Simulation summary

We ran SevenNet-l3i5 (machine-learned potential) on rhombohedral ordered InP0.5As0.25Sb0.25 [R3m] and found that its V/N is 29.8 Å³ per atom. We ran PBEsol on monoclinic ordered Ga0.2Al0.8As [Cm] (-3% uniaxial strain along [001]) (remark: doubtful) and found that its average electron effective mass is 0.31 mₑ.